Pt3Sb2 (Ibam), (010) surface, 11.0 Å film / r²SCAN / mean nearest-neighbor separation 2.630 angstrom / slab thickness between the outermost nuclei 9.101 angstrom / closest atom–atom distance 2.596 angstrom
(11-20)-oriented Zn2CuBa surface (R-3m), 6.4 Å film / r²SCAN / mean nearest-neighbor separation 2.674 angstrom / slab thickness between the outermost nuclei 5.026 angstrom / closest atom–atom distance 2.432 angstrom
Zr2CrN3 (Immm), (010) surface, 9.0 Å film / GGA-PBEsol / mean nearest-neighbor separation 2.141 angstrom / slab thickness between the outermost nuclei 6.918 angstrom / closest atom–atom distance 2.106 angstrom
(10-10)-oriented HfSc2Mg surface (R-3m), 9.2 Å film / r²SCAN / mean nearest-neighbor separation 3.051 angstrom / slab thickness between the outermost nuclei 8.811 angstrom / closest atom–atom distance 2.898 angstrom
BaAu5 (P6/mmm), (10-10) surface, 16.0 Å film / r²SCAN / mean nearest-neighbor separation 2.858 angstrom / slab thickness between the outermost nuclei 14.73 angstrom / closest atom–atom distance 2.662 angstrom
(010)-oriented AuFeLa3 surface (C2/m), 3.8 Å film / r²SCAN / mean nearest-neighbor separation 2.537 angstrom / slab thickness between the outermost nuclei 2.651 angstrom / closest atom–atom distance 2.138 angstrom
(11-20)-oriented hexagonal La2O2S surface, 4.0 Å film / r²SCAN / mean nearest-neighbor separation 2.345 angstrom / slab thickness between the outermost nuclei 2.110 angstrom / closest atom–atom distance 2.201 angstrom
(11-20)-oriented Ba2N surface (R-3m), 7.9 Å film / GGA-PBEsol / mean nearest-neighbor separation 2.500 angstrom / slab thickness between the outermost nuclei 6.363 angstrom / closest atom–atom distance 2.485 angstrom
In7GaSe8 (Cm), sheet, 1 layer / r2SCAN+D3(BJ) / mean nearest-neighbor separation 2.595 angstrom / z_max − z_min of the atomic positions 5.453 angstrom / lattice parameter a 7.968 angstrom
(001)-oriented Sn4Ir4In2Ca surface (I-42m), 9.6 Å film / r²SCAN / mean nearest-neighbor separation 2.678 angstrom / slab thickness between the outermost nuclei 8.941 angstrom / closest atom–atom distance 2.555 angstrom
(10-10)-oriented AlNiSc surface (P-62m), 17.7 Å film / r²SCAN / mean nearest-neighbor separation 2.541 angstrom / slab thickness between the outermost nuclei 16.28 angstrom / closest atom–atom distance 2.418 angstrom
(11-20)-oriented Ir2Fe surface (P-3m1), 4.0 Å film / r²SCAN / mean nearest-neighbor separation 2.507 angstrom / slab thickness between the outermost nuclei 2.508 angstrom / closest atom–atom distance 2.412 angstrom
(001)-oriented PtScMg surface (Pnma), 8.3 Å film / r²SCAN / mean nearest-neighbor separation 2.642 angstrom / slab thickness between the outermost nuclei 6.686 angstrom / closest atom–atom distance 2.590 angstrom
(11-20)-oriented Ca2RaAs2 surface (P-3m1), 9.7 Å film / HSE / mean nearest-neighbor separation 2.990 angstrom / slab thickness between the outermost nuclei 7.211 angstrom / closest atom–atom distance 2.871 angstrom
Cu3AgPd2, (101)-cut slab, about 8 Å thick ({310} on the underlying cubic axes), with Au for the outermost Cu / GGA-PBEsol / mean nearest-neighbor separation 2.565 angstrom / z_max − z_min of the atomic positions 7.946 angstrom / nearest-neighbor distance between a substituted site and the rest of the film 2.686 angstrom
ZrSe2Br2 (P-1), sheet, 2 layers / HSE06+D3 / mean nearest-neighbor separation 2.558 angstrom / z_max − z_min of the atomic positions 11.08 angstrom / mean interlayer distance 6.830 angstrom
IrF3 (R-3c), (11-20) surface, 9.9 Å film / HSE / mean nearest-neighbor separation 1.963 angstrom / slab thickness between the outermost nuclei 9.938 angstrom / closest atom–atom distance 1.887 angstrom
Zr2AuC (Cmcm), (001) surface, 4.7 Å film / r²SCAN / mean nearest-neighbor separation 2.413 angstrom / slab thickness between the outermost nuclei 2.793 angstrom / closest atom–atom distance 2.265 angstrom
Sn2InSbTe5 (P21), sheet, 2 layers / r2SCAN+rVV10 / mean nearest-neighbor separation 2.845 angstrom / z_max − z_min of the atomic positions 23.35 angstrom / mean interlayer distance 9.798 angstrom
(110)-oriented Zn3Ca2Sr surface (P4/mmm), 5.2 Å film / r²SCAN / mean nearest-neighbor separation 2.992 angstrom / slab thickness between the outermost nuclei 3.046 angstrom / closest atom–atom distance 2.938 angstrom
(001)-oriented AlTi2O5 surface (Cmcm), 4.8 Å film / r²SCAN / mean nearest-neighbor separation 1.811 angstrom / slab thickness between the outermost nuclei 2.969 angstrom / closest atom–atom distance 1.716 angstrom
(110)-oriented Al2CuRu surface (Fm-3m), 10.5 Å film / r²SCAN / mean nearest-neighbor separation 2.525 angstrom / slab thickness between the outermost nuclei 8.504 angstrom / closest atom–atom distance 2.480 angstrom
BaPt2AsSb (P21/m), (010) surface, 9.3 Å film / r²SCAN / mean nearest-neighbor separation 2.713 angstrom / slab thickness between the outermost nuclei 7.654 angstrom / closest atom–atom distance 2.440 angstrom
Ta2HfSe6 (C2/m), freestanding sheet, 2 layers / r2SCAN+D3(BJ) / mean nearest-neighbor separation 2.602 angstrom / z_max − z_min of the atomic positions 9.504 angstrom / mean interlayer distance 6.244 angstrom
(110)-oriented Al2Co3Ti surface (P4/mmm), 8.2 Å film / GGA-PBEsol / mean nearest-neighbor separation 2.421 angstrom / slab thickness between the outermost nuclei 6.393 angstrom / closest atom–atom distance 2.354 angstrom
(010)-oriented TaMoTiC3 surface (C2/m), 4.6 Å film / r²SCAN / mean nearest-neighbor separation 2.129 angstrom / slab thickness between the outermost nuclei 3.125 angstrom / closest atom–atom distance 2.056 angstrom
(11-20)-oriented PtCo2Ir surface (R-3m), 13.2 Å film / r²SCAN / mean nearest-neighbor separation 2.549 angstrom / slab thickness between the outermost nuclei 12.08 angstrom / closest atom–atom distance 2.449 angstrom
(100)-oriented BaAs3 surface (P21/c), 12.9 Å film / r²SCAN / mean nearest-neighbor separation 2.651 angstrom / slab thickness between the outermost nuclei 11.16 angstrom / closest atom–atom distance 2.416 angstrom
(010)-oriented MoVO5 surface (Cm), 5.6 Å film / r²SCAN / mean nearest-neighbor separation 1.735 angstrom / slab thickness between the outermost nuclei 5.365 angstrom / closest atom–atom distance 1.683 angstrom
(0001)-oriented Sn2AuPd3Sb6 surface (R-3), 3.8 Å film / r²SCAN / mean nearest-neighbor separation 2.809 angstrom / slab thickness between the outermost nuclei 2.115 angstrom / closest atom–atom distance 2.780 angstrom
(101)-oriented In4CuNi surface (P4/mmm), 10.7 Å film / r²SCAN / mean nearest-neighbor separation 2.647 angstrom / slab thickness between the outermost nuclei 8.734 angstrom / closest atom–atom distance 2.617 angstrom
(11-20)-oriented ZrHfCTe surface (P-3m1), 5.2 Å film / r²SCAN / mean nearest-neighbor separation 2.405 angstrom / slab thickness between the outermost nuclei 4.674 angstrom / closest atom–atom distance 2.187 angstrom